First-principles data

crystal  system  functional  remark  E_a [eV]  E_b,rev referenced to the adsorbed products [eV]
amorphous SiO₂ with an areal OH density of 4.1 groups/nm²  reaction O-H* + O-GeH3* → (O)2GeH2* + H2 (later ligand exchange; following O-H* + Ge2H6 → O-GeH3* + GeH4; the grafted Ge is bonded to one O of the surface; GeH3 = germyl), 1.45 nm² simulation cell  ωB97M-V//r²SCAN+rVV10  r2SCAN+rVV10 missed its lab check on barriers; may be largely strain; one patch of a glass that a learned potential made  2.20  1.75